First-principles data

Formula	Space group	Case	Functional	Remark	Substitutional energy [eV]
Ti2InN MAX phase	-	Mg_{Ti} defect, 1 out of 16	BEEF-vdW	doubtful: it includes the strain energy of another functional's geometry	1.3
Hf3Ge2	P4/mbm	Ru_{Ge} defect, 1 out of 12	HSE06	-	1.4
In7P5As2	I-4m2	Pb_{In} defect (site 2 of 4), 1 out of 14	PET-MAD-S 1.6+D3(BJ) (machine-learned potential)	-	1.3
zinc-blende HgSe	F-43m	Zn substituting for Hg, 1 in 16	r2SCAN	-	-1.1